Calculated properties

According to r²SCAN+U, V$_{4}$LiO$_{5}$F$_{7}$ (P1) (remark: without scattering by spins) has an a-axis lattice thermal conductivity κ$_{lat}$ at 300 K (r2SCAN+U, phonon BTE) of 4.17 W/(m·K), a lattice thermal conductivity along the b axis at 300 K (BTE, r2SCAN+U) of 4.88 W/(m·K), a lattice thermal conductivity along the c axis at 300 K (BTE, r2SCAN+U) of 3.91 W/(m·K), a maximum directional κ$_{L}$ at 300 K from the r2SCAN+U phonon Boltzmann transport equation of 4.98 W/(m·K) and an average κ$_{L}$ at 300 K without isotope scattering (r2SCAN+U, phonon BTE) of 4.31 W/(m·K). At the r²SCAN+U level, spinel Fe$_{2}$MnO$_{4}$ (remark: without scattering by spins) shows an a-axis lattice thermal conductivity κ$_{lat}$ at 300 K (r2SCAN+U, phonon BTE) of 17.53 W/(m·K), a lattice thermal conductivity along the b axis at 300 K (BTE, r2SCAN+U) of 17.53 W/(m·K), a lattice thermal conductivity along the c axis at 300 K (BTE, r2SCAN+U) of 17.53 W/(m·K), a maximum directional κ$_{L}$ at 300 K from the r2SCAN+U phonon Boltzmann transport equation of 17.53 W/(m·K) and an average κ$_{L}$ at 300 K without isotope scattering (r2SCAN+U, phonon BTE) of 17.57 W/(m·K). At the r²SCAN+U+rVV10 level, VB$_{2}$O$_{4}$ (C2/c) (remark: without scattering by spins) shows an a-axis lattice thermal conductivity κ$_{lat}$ at 300 K (r2SCAN+U, phonon BTE) of 40.95 W/(m·K), a lattice thermal conductivity along the b axis at 300 K (BTE, r2SCAN+U) of 43.58 W/(m·K), a lattice thermal conductivity along the c axis at 300 K (BTE, r2SCAN+U) of 54.87 W/(m·K), an average κ$_{L}$ at 300 K without isotope scattering (r2SCAN+U, phonon BTE) of 46.21 W/(m·K) and a maximum directional κ$_{L}$ at 300 K from the r2SCAN+U phonon Boltzmann transport equation of 54.94 W/(m·K). According to r²SCAN+U, MoTaCa$_{2}$O$_{6}$ (P2$_{1}$/m) (remark: without scattering by spins) has an a-axis lattice thermal conductivity κ$_{lat}$ at 300 K (r2SCAN+U, phonon BTE) of 5.29 W/(m·K), a lattice thermal conductivity along the b axis at 300 K (BTE, r2SCAN+U) of 5.60 W/(m·K), a lattice thermal conductivity along the c axis at 300 K (BTE, r2SCAN+U) of 5.26 W/(m·K), a maximum directional κ$_{L}$ at 300 K from the r2SCAN+U phonon Boltzmann transport equation of 5.60 W/(m·K) and an average κ$_{L}$ at 300 K without isotope scattering (r2SCAN+U, phonon BTE) of 5.41 W/(m·K). According to r²SCAN+U+rVV10, CaO$_{3}$ (Aea2) has an a-axis lattice thermal conductivity κ$_{lat}$ at 300 K (r2SCAN+U, phonon BTE) of 3.31 W/(m·K), a lattice thermal conductivity along the b axis at 300 K (BTE, r2SCAN+U) of 3.26 W/(m·K), a lattice thermal conductivity along the c axis at 300 K (BTE, r2SCAN+U) of 2.80 W/(m·K), a 4-phonon to total scattering rate ratio τ$_{4ph}$⁻¹/τ$_{tot}$⁻¹ for heat-carrying modes (phonon BTE, r2SCAN+U, 300 K) of 36.6 %, a MFP above which phonons contribute half of κ$_{L}$ at 300 K from the Boltzmann transport equation with r²SCAN+U of 7.3 nm and an average κ$_{L}$ at 300 K without isotope scattering (r2SCAN+U, phonon BTE) of 3.13 W/(m·K). At the r²SCAN+U level, MnMgP$_{2}$O$_{7}$ (C2) (remark: without scattering by spins) shows an a-axis lattice thermal conductivity κ$_{lat}$ at 300 K (r2SCAN+U, phonon BTE) of 2.09 W/(m·K), a lattice thermal conductivity along the b axis at 300 K (BTE, r2SCAN+U) of 1.93 W/(m·K), a lattice thermal conductivity along the c axis at 300 K (BTE, r2SCAN+U) of 2.44 W/(m·K), a maximum directional κ$_{L}$ at 300 K from the r2SCAN+U phonon Boltzmann transport equation of 2.49 W/(m·K) and an average κ$_{L}$ at 300 K without isotope scattering (r2SCAN+U, phonon BTE) of 2.18 W/(m·K). At the r²SCAN+U level, sarcopside-type Ni$_{3}$P$_{2}$O$_{8}$ (P2$_{1}$/c) (remark: without scattering by spins) shows an a-axis lattice thermal conductivity κ$_{lat}$ at 300 K (r2SCAN+U, phonon BTE) of 7.31 W/(m·K), a lattice thermal conductivity along the b axis at 300 K (BTE, r2SCAN+U) of 10.28 W/(m·K), a lattice thermal conductivity along the c axis at 300 K (BTE, r2SCAN+U) of 7.87 W/(m·K), a maximum directional κ$_{L}$ at 300 K from the r2SCAN+U phonon Boltzmann transport equation of 10.28 W/(m·K) and an average κ$_{L}$ at 300 K without isotope scattering (r2SCAN+U, phonon BTE) of 8.55 W/(m·K). At the r²SCAN+U level, CuAsO$_{4}$ (C2/c) shows an a-axis lattice thermal conductivity κ$_{lat}$ at 300 K (r2SCAN+U, phonon BTE) of 17.90 W/(m·K), a lattice thermal conductivity along the b axis at 300 K (BTE, r2SCAN+U) of 6.90 W/(m·K), a lattice thermal conductivity along the c axis at 300 K (BTE, r2SCAN+U) of 11.78 W/(m·K), a maximum directional κ$_{L}$ at 300 K from the r2SCAN+U phonon Boltzmann transport equation of 18.09 W/(m·K), a MFP above which phonons contribute half of κ$_{L}$ at 300 K from the Boltzmann transport equation with r²SCAN+U of 50.3 nm and an average κ$_{L}$ at 300 K without isotope scattering (r2SCAN+U, phonon BTE) of 12.12 W/(m·K).